Formula & Symmetry & Method & Remark & Result \\
\hline
K$_{2}$Cd(SeCN)$_{4}$·2H$_{2}$O & C2/c & r²SCAN+rVV10 & - & electron effective mass m* 0.92 mₑ \\
PuSrRb$_{2}$Br$_{8}$ & P2/m & r²SCAN+rVV10 & - & splitting between the top valence band and the next same-spin band 0.00 eV \\
Ag$_{2}$CsF$_{7}$ & C2/c & r²SCAN+SOC & - & electronic band gap at the r2SCAN+SOC level 1.47 eV \\
Cd$_{3}$HgBr$_{8}$ & R-3m & HSE06 hybrid DFT & - & computed minimum direct band gap 2.93 eV; computed band-gap energy (incl. SOC) 2.84 eV; computed lowest direct energy gap with spin–orbit effects 2.84 eV \\
Au$_{7}$Pd$_{4}$Zr & P-1 & r2SCAN meta-GGA & - & closest Zr–Pd contact distance 2.80 Å; closest Pd–Au contact distance 2.81 Å; closest Au–Au contact distance 2.83 Å \\
K3NdP2S8 & P21/c & r²SCAN+rVV10 shifted to the HSE06 gap & 4f levels left out & direct optical absorption onset E$_{onset}$ at 1 μm⁻¹ 3.82 eV; computed optical absorption onset relative to E$_{g}$ 0.36 eV; direct optical absorption onset E$_{onset}$ at 10 μm⁻¹ 4.30 eV; linear absorption coefficient (direct transitions, 589 nm) 0.00 per μm; photovoltaic efficiency limit of a 0.5 μm film from direct optical transitions 0.4 % \\
CrK$_{4}$O$_{4}$ & P-1 & r²SCAN+U & - & electron effective mass m$_{e}$* at 8° to [10−1] 0.74 mₑ; effective electron mass along a direction 14° from [010] 1.0 mₑ; electron effective mass m$_{e}$* at 20° to [101] 1.9 mₑ \\
InYRb$_{2}$I$_{6}$ & R3 & r²SCAN+rVV10 & - & average Bader charge of Rb 0.86 e; average Bader charge of Y 1.97 e; average Bader charge of In 0.65 e; average Bader charge of I -0.72 e \\
Cu$_{2}$AgSbSe$_{4}$ & I-42m & r2SCAN meta-GGA & - & CIELAB lightness L* 62; redness (a*) -1; color parameter b* -6; colour coordinate C* (CIELAB) 6 \\
ZnTa$_{3}$ & P4/mmm & r2SCAN meta-GGA & - & average volume of tantalum atoms by Bader partitioning 17.4 Å^3; average volume of zinc atoms by Bader partitioning 15.6 Å^3 \\
HfPt12In3 & P4/mmm & r2SCAN meta-GGA & - & average volume per atom 16.1 Å³ per atom \\
LaAgCs$_{2}$Br$_{6}$ & Fm-3m & r²SCAN+rVV10 & - & number of electrons in occupied 5p states per Cs atom 6.0; VBM-referenced center of mass of the occupied Cs 5p partial DOS -7.51 eV; number of electrons in occupied 4d states per Ag atom 9.9; VBM-referenced center of mass of the occupied Ag 4d partial DOS -1.96 eV; number of electrons in occupied 5d states per La atom 1.7; number of electrons in occupied 4f states per La atom 0.2 \\